DFT results

According to r2SCAN+U, Ba₂Ga₂O₅ (Imma) has a magnetization M of 0.0 μ_B/atom.
According to r2SCAN, V₇Te (Pm3̄) has a magnetization M of 0.1 μ_B/atom.
At the r2SCAN+U level, Zn₁₅Ni₁₃Co₂O₃₀(OH)₂ (Cm) shows a magnetization M of 0.0 μ_B/atom.
According to HSE06, Zn₁₅PtHf₁₆O₄₈ (P1) has a magnetization M of 0.0 μ_B/atom.